Simulation summary

[DFT-PBEsol] Mo13Zr3 [No. 38]: lowest optical phonon at the zone centre (negative if imaginary) = 100.2 cm⁻¹
[PET-OMat-S (machine-learned potential)] FeMnLu3Sb3O14 [No. 166] (remark: not the ground state): lowest optical phonon at the zone centre (negative if imaginary) = 42.92 cm⁻¹
[SevenNet-l3i5 (machine-learned potential)] GaAu2Sc3 [No. 123]: lowest optical phonon at the zone centre (negative if imaginary) = 43.52 cm⁻¹
[SOGGA11] In6PAs5 [No. 21]: lowest optical phonon at the zone centre (negative if imaginary) = 22.96 cm⁻¹
[optPBE-vdW] SnAl2ZnN4 [No. 121]: lowest optical phonon at the zone centre (negative if imaginary) = 163.4 cm⁻¹
[DFT-PBEsol] ReUB3 [No. 194], +3.6% biaxial strain in the (0001) plane: lowest optical phonon at the zone centre (negative if imaginary) = 122.4 cm⁻¹
[DFT-PBEsol] AuIrMnV [No. 47] (remark: doubtful): lowest optical phonon at the zone centre (negative if imaginary) = 86.68 cm⁻¹
[Stillinger-Weber (force field)] Cd6HgS7 [R3m]: lowest optical phonon at the zone centre (negative if imaginary) = 34.65 cm⁻¹